Relaxed structures from a DFT study of an ordered alloy with Mn on 1 of 16 Mo sites in Mo (Im-3m); neutral Mo15Mn cell of symmetry Pm-3m, in tension along [100]

They can include metastable forms, forms that only their symmetry keeps from distorting, and reference structures, such as a clean host or a free molecule. Many lattices were held, and may come from another functional.

The crystal with its guest (Mo15Mn, net moment 2.5 μB), relaxed in r2SCAN with the lattice free:
{"group": "Pm-3m", "cell": {"a": 6.288}, "sites": [["Mn", "1a", 0, 0, 0], ["Mo", "1b", 0.5, 0.5, 0.5], ["Mo", "3c", 0, 0.5, 0.5], ["Mo", "3d", 0, 0, 0.5], ["Mo", "8g", 0.2508, 0.2508, 0.2508]]}

The crystal with its guest (Mo15Mn, net moment 2.5 μB), relaxed in r2SCAN with its tensile strain held at 1% and its other strains free:
{"group": "P4/mmm", "cell": {"a": 6.271, "c": 6.35}, "sites": [["Mn", "1a", 0, 0, 0], ["Mo", "1b", 0, 0, 0.5], ["Mo", "1c", 0.5, 0.5, 0], ["Mo", "1d", 0.5, 0.5, 0.5], ["Mo", "2e", 0, 0.5, 0.5], ["Mo", "2f", 0, 0.5, 0], ["Mo", "8r", 0.2508, 0.2508, 0.2511]]}

The crystal with its guest (Mo15Mn, net moment 2.5 μB), relaxed in r2SCAN with its tensile strain held at 2.5% and its other strains free:
{"group": "P4/mmm", "cell": {"a": 6.247, "c": 6.445}, "sites": [["Mn", "1a", 0, 0, 0], ["Mo", "1b", 0, 0, 0.5], ["Mo", "1c", 0.5, 0.5, 0], ["Mo", "1d", 0.5, 0.5, 0.5], ["Mo", "2e", 0, 0.5, 0.5], ["Mo", "2f", 0, 0.5, 0], ["Mo", "8r", 0.2508, 0.2508, 0.2514]]}

The crystal with its guest (Mo15Mn, net moment 2.6 μB), relaxed in r2SCAN with its tensile strain held at 5% and its other strains free:
{"group": "P4/mmm", "cell": {"a": 6.207, "c": 6.602}, "sites": [["Mn", "1a", 0, 0, 0], ["Mo", "1b", 0, 0, 0.5], ["Mo", "1c", 0.5, 0.5, 0], ["Mo", "1d", 0.5, 0.5, 0.5], ["Mo", "2e", 0, 0.5, 0.5], ["Mo", "2f", 0, 0.5, 0], ["Mo", "8r", 0.2506, 0.2506, 0.252]]}

The crystal with its guest (Mo15Mn, net moment 2.8 μB), relaxed in r2SCAN with its tensile strain held at 7.5% and its other strains free:
{"group": "P4/mmm", "cell": {"a": 6.168, "c": 6.759}, "sites": [["Mn", "1a", 0, 0, 0], ["Mo", "1b", 0, 0, 0.5], ["Mo", "1c", 0.5, 0.5, 0], ["Mo", "1d", 0.5, 0.5, 0.5], ["Mo", "2e", 0, 0.5, 0.5], ["Mo", "2f", 0, 0.5, 0], ["Mo", "8r", 0.2505, 0.2505, 0.2525]]}

The crystal with its guest (Mo15Mn, net moment 2.9 μB), relaxed in r2SCAN with its tensile strain held at 10% and its other strains free:
{"group": "P4/mmm", "cell": {"a": 6.125, "c": 6.916}, "sites": [["Mn", "1a", 0, 0, 0], ["Mo", "1b", 0, 0, 0.5], ["Mo", "1c", 0.5, 0.5, 0], ["Mo", "1d", 0.5, 0.5, 0.5], ["Mo", "2e", 0, 0.5, 0.5], ["Mo", "2f", 0, 0.5, 0], ["Mo", "8r", 0.2503, 0.2503, 0.253]]}

The crystal with its guest (Mo15Mn, net moment 3 μB), relaxed in r2SCAN with its tensile strain held at 15% and its other strains free:
{"group": "P4/mmm", "cell": {"a": 6.019, "c": 7.231}, "sites": [["Mn", "1a", 0, 0, 0], ["Mo", "1b", 0, 0, 0.5], ["Mo", "1c", 0.5, 0.5, 0], ["Mo", "1d", 0.5, 0.5, 0.5], ["Mo", "2e", 0, 0.5, 0.5], ["Mo", "2f", 0, 0.5, 0], ["Mo", "8r", 0.2491, 0.2491, 0.2547]]}

The crystal with its guest (Mo15Mn, net moment 3.1 μB), relaxed in r2SCAN with its tensile strain held at 17.5% and its other strains free:
{"group": "P4/mmm", "cell": {"a": 5.952, "c": 7.388}, "sites": [["Mn", "1a", 0, 0, 0], ["Mo", "1b", 0, 0, 0.5], ["Mo", "1c", 0.5, 0.5, 0], ["Mo", "1d", 0.5, 0.5, 0.5], ["Mo", "2e", 0, 0.5, 0.5], ["Mo", "2f", 0, 0.5, 0], ["Mo", "8r", 0.2494, 0.2494, 0.253]]}

The crystal with its guest (Mo15Mn, net moment 3 μB), relaxed in r2SCAN with its tensile strain held at 13.35% and its other strains free:
{"group": "P4/mmm", "cell": {"a": 6.056, "c": 7.127}, "sites": [["Mn", "1a", 0, 0, 0], ["Mo", "1b", 0, 0, 0.5], ["Mo", "1c", 0.5, 0.5, 0], ["Mo", "1d", 0.5, 0.5, 0.5], ["Mo", "2e", 0, 0.5, 0.5], ["Mo", "2f", 0, 0.5, 0], ["Mo", "8r", 0.2496, 0.2496, 0.2541]]}

The crystal with its guest (Mo15Mn, net moment 3 μB), relaxed in r2SCAN with its tensile strain held at 12.5% and its other strains free:
{"group": "P4/mmm", "cell": {"a": 6.076, "c": 7.074}, "sites": [["Mn", "1a", 0, 0, 0], ["Mo", "1b", 0, 0, 0.5], ["Mo", "1c", 0.5, 0.5, 0], ["Mo", "1d", 0.5, 0.5, 0.5], ["Mo", "2e", 0, 0.5, 0.5], ["Mo", "2f", 0, 0.5, 0], ["Mo", "8r", 0.2498, 0.2498, 0.254]]}

The crystal with its guest (Mo15Mn, net moment 1.4 μB), relaxed in PBEsol with the lattice free:
{"group": "Pm-3m", "cell": {"a": 6.23}, "sites": [["Mn", "1a", 0, 0, 0], ["Mo", "1b", 0.5, 0.5, 0.5], ["Mo", "3c", 0, 0.5, 0.5], ["Mo", "3d", 0, 0, 0.5], ["Mo", "8g", 0.2492, 0.2492, 0.2492]]}

The crystal with its guest (Mo15Mn, net moment 1.5 μB), relaxed in PBEsol with its tensile strain held at 1% and its other strains free:
{"group": "P4/mmm", "cell": {"a": 6.214, "c": 6.292}, "sites": [["Mn", "1a", 0, 0, 0], ["Mo", "1b", 0, 0, 0.5], ["Mo", "1c", 0.5, 0.5, 0], ["Mo", "1d", 0.5, 0.5, 0.5], ["Mo", "2e", 0, 0.5, 0.5], ["Mo", "2f", 0, 0.5, 0], ["Mo", "8r", 0.2493, 0.2493, 0.2493]]}

The crystal with its guest (Mo15Mn, net moment 1.7 μB), relaxed in PBEsol with its tensile strain held at 2.5% and its other strains free:
{"group": "P4/mmm", "cell": {"a": 6.191, "c": 6.386}, "sites": [["Mn", "1a", 0, 0, 0], ["Mo", "1b", 0, 0, 0.5], ["Mo", "1c", 0.5, 0.5, 0], ["Mo", "1d", 0.5, 0.5, 0.5], ["Mo", "2e", 0, 0.5, 0.5], ["Mo", "2f", 0, 0.5, 0], ["Mo", "8r", 0.2494, 0.2494, 0.2495]]}

The crystal with its guest (Mo15Mn, net moment 2.1 μB), relaxed in PBEsol with its tensile strain held at 5% and its other strains free:
{"group": "P4/mmm", "cell": {"a": 6.152, "c": 6.542}, "sites": [["Mn", "1a", 0, 0, 0], ["Mo", "1b", 0, 0, 0.5], ["Mo", "1c", 0.5, 0.5, 0], ["Mo", "1d", 0.5, 0.5, 0.5], ["Mo", "2e", 0, 0.5, 0.5], ["Mo", "2f", 0, 0.5, 0], ["Mo", "8r", 0.2495, 0.2495, 0.2498]]}

The crystal with its guest (Mo15Mn, net moment 2.3 μB), relaxed in PBEsol with its tensile strain held at 7.5% and its other strains free:
{"group": "P4/mmm", "cell": {"a": 6.111, "c": 6.697}, "sites": [["Mn", "1a", 0, 0, 0], ["Mo", "1b", 0, 0, 0.5], ["Mo", "1c", 0.5, 0.5, 0], ["Mo", "1d", 0.5, 0.5, 0.5], ["Mo", "2e", 0, 0.5, 0.5], ["Mo", "2f", 0, 0.5, 0], ["Mo", "8r", 0.2495, 0.2495, 0.2502]]}

The crystal with its guest (Mo15Mn, net moment 2.5 μB), relaxed in PBEsol with its tensile strain held at 10% and its other strains free:
{"group": "P4/mmm", "cell": {"a": 6.067, "c": 6.853}, "sites": [["Mn", "1a", 0, 0, 0], ["Mo", "1b", 0, 0, 0.5], ["Mo", "1c", 0.5, 0.5, 0], ["Mo", "1d", 0.5, 0.5, 0.5], ["Mo", "2e", 0, 0.5, 0.5], ["Mo", "2f", 0, 0.5, 0], ["Mo", "8r", 0.2492, 0.2492, 0.2503]]}

The crystal with its guest (Mo15Mn, net moment 2.5 μB), relaxed in PBEsol with its tensile strain held at 11.25% and its other strains free:
{"group": "P4/mmm", "cell": {"a": 6.041, "c": 6.931}, "sites": [["Mn", "1a", 0, 0, 0], ["Mo", "1b", 0, 0, 0.5], ["Mo", "1c", 0.5, 0.5, 0], ["Mo", "1d", 0.5, 0.5, 0.5], ["Mo", "2e", 0, 0.5, 0.5], ["Mo", "2f", 0, 0.5, 0], ["Mo", "8r", 0.249, 0.249, 0.25]]}

The crystal with its guest (Mo15Mn, net moment 2.5 μB), relaxed in PBEsol with its tensile strain held at 15% and its other strains free:
{"group": "P4/mmm", "cell": {"a": 5.943, "c": 7.165}, "sites": [["Mn", "1a", 0, 0, 0], ["Mo", "1b", 0, 0, 0.5], ["Mo", "1c", 0.5, 0.5, 0], ["Mo", "1d", 0.5, 0.5, 0.5], ["Mo", "2e", 0, 0.5, 0.5], ["Mo", "2f", 0, 0.5, 0], ["Mo", "8r", 0.2485, 0.2485, 0.2461]]}

The crystal with its guest (Mo15Mn, net moment 2.5 μB), relaxed in PBEsol with its tensile strain held at 13.75% and its other strains free:
{"group": "P4/mmm", "cell": {"a": 5.981, "c": 7.087}, "sites": [["Mn", "1a", 0, 0, 0], ["Mo", "1b", 0, 0, 0.5], ["Mo", "1c", 0.5, 0.5, 0], ["Mo", "1d", 0.5, 0.5, 0.5], ["Mo", "2e", 0, 0.5, 0.5], ["Mo", "2f", 0, 0.5, 0], ["Mo", "8r", 0.2485, 0.2485, 0.249]]}

The crystal with its guest (Mo15Mn, net moment 2.5 μB), relaxed in PBEsol with its tensile strain held at 12.5% and its other strains free:
{"group": "P4/mmm", "cell": {"a": 6.013, "c": 7.009}, "sites": [["Mn", "1a", 0, 0, 0], ["Mo", "1b", 0, 0, 0.5], ["Mo", "1c", 0.5, 0.5, 0], ["Mo", "1d", 0.5, 0.5, 0.5], ["Mo", "2e", 0, 0.5, 0.5], ["Mo", "2f", 0, 0.5, 0], ["Mo", "8r", 0.2488, 0.2488, 0.2493]]}

The crystal with its guest (Mo15Mn, net moment 2.1 μB), relaxed in RPBE with the lattice free:
{"group": "Pm-3m", "cell": {"a": 6.329}, "sites": [["Mn", "1a", 0, 0, 0], ["Mo", "1b", 0.5, 0.5, 0.5], ["Mo", "3c", 0, 0.5, 0.5], ["Mo", "3d", 0, 0, 0.5], ["Mo", "8g", 0.2501, 0.2501, 0.2501]]}

The crystal with its guest (Mo15Mn, net moment 2.2 μB), relaxed in RPBE with its tensile strain held at 1% and its other strains free:
{"group": "P4/mmm", "cell": {"a": 6.313, "c": 6.392}, "sites": [["Mn", "1a", 0, 0, 0], ["Mo", "1b", 0, 0, 0.5], ["Mo", "1c", 0.5, 0.5, 0], ["Mo", "1d", 0.5, 0.5, 0.5], ["Mo", "2e", 0, 0.5, 0.5], ["Mo", "2f", 0, 0.5, 0], ["Mo", "8r", 0.2501, 0.2501, 0.2503]]}

The crystal with its guest (Mo15Mn, net moment 2.3 μB), relaxed in RPBE with its tensile strain held at 2.5% and its other strains free:
{"group": "P4/mmm", "cell": {"a": 6.288, "c": 6.487}, "sites": [["Mn", "1a", 0, 0, 0], ["Mo", "1b", 0, 0, 0.5], ["Mo", "1c", 0.5, 0.5, 0], ["Mo", "1d", 0.5, 0.5, 0.5], ["Mo", "2e", 0, 0.5, 0.5], ["Mo", "2f", 0, 0.5, 0], ["Mo", "8r", 0.2501, 0.2501, 0.2505]]}

The crystal with its guest (Mo15Mn, net moment 2.5 μB), relaxed in RPBE with its tensile strain held at 5% and its other strains free:
{"group": "P4/mmm", "cell": {"a": 6.248, "c": 6.646}, "sites": [["Mn", "1a", 0, 0, 0], ["Mo", "1b", 0, 0, 0.5], ["Mo", "1c", 0.5, 0.5, 0], ["Mo", "1d", 0.5, 0.5, 0.5], ["Mo", "2e", 0, 0.5, 0.5], ["Mo", "2f", 0, 0.5, 0], ["Mo", "8r", 0.2501, 0.2501, 0.251]]}

The crystal with its guest (Mo15Mn, net moment 2.6 μB), relaxed in RPBE with its tensile strain held at 7.5% and its other strains free:
{"group": "P4/mmm", "cell": {"a": 6.208, "c": 6.804}, "sites": [["Mn", "1a", 0, 0, 0], ["Mo", "1b", 0, 0, 0.5], ["Mo", "1c", 0.5, 0.5, 0], ["Mo", "1d", 0.5, 0.5, 0.5], ["Mo", "2e", 0, 0.5, 0.5], ["Mo", "2f", 0, 0.5, 0], ["Mo", "8r", 0.25, 0.25, 0.2515]]}

The crystal with its guest (Mo15Mn, net moment 2.7 μB), relaxed in RPBE with its tensile strain held at 10% and its other strains free:
{"group": "P4/mmm", "cell": {"a": 6.164, "c": 6.962}, "sites": [["Mn", "1a", 0, 0, 0], ["Mo", "1b", 0, 0, 0.5], ["Mo", "1c", 0.5, 0.5, 0], ["Mo", "1d", 0.5, 0.5, 0.5], ["Mo", "2e", 0, 0.5, 0.5], ["Mo", "2f", 0, 0.5, 0], ["Mo", "8r", 0.2497, 0.2497, 0.2519]]}

The crystal with its guest (Mo15Mn, net moment 2.8 μB), relaxed in RPBE with its tensile strain held at 11.25% and its other strains free:
{"group": "P4/mmm", "cell": {"a": 6.139, "c": 7.041}, "sites": [["Mn", "1a", 0, 0, 0], ["Mo", "1b", 0, 0, 0.5], ["Mo", "1c", 0.5, 0.5, 0], ["Mo", "1d", 0.5, 0.5, 0.5], ["Mo", "2e", 0, 0.5, 0.5], ["Mo", "2f", 0, 0.5, 0], ["Mo", "8r", 0.2495, 0.2495, 0.2521]]}

The crystal with its guest (Mo15Mn, net moment 2.8 μB), relaxed in RPBE with its tensile strain held at 15% and its other strains free:
{"group": "P4/mmm", "cell": {"a": 6.051, "c": 7.278}, "sites": [["Mn", "1a", 0, 0, 0], ["Mo", "1b", 0, 0, 0.5], ["Mo", "1c", 0.5, 0.5, 0], ["Mo", "1d", 0.5, 0.5, 0.5], ["Mo", "2e", 0, 0.5, 0.5], ["Mo", "2f", 0, 0.5, 0], ["Mo", "8r", 0.2488, 0.2488, 0.2523]]}

The crystal with its guest (Mo15Mn, net moment 2.8 μB), relaxed in RPBE with its tensile strain held at 12.5% and its other strains free:
{"group": "P4/mmm", "cell": {"a": 6.112, "c": 7.12}, "sites": [["Mn", "1a", 0, 0, 0], ["Mo", "1b", 0, 0, 0.5], ["Mo", "1c", 0.5, 0.5, 0], ["Mo", "1d", 0.5, 0.5, 0.5], ["Mo", "2e", 0, 0.5, 0.5], ["Mo", "2f", 0, 0.5, 0], ["Mo", "8r", 0.2493, 0.2493, 0.2523]]}
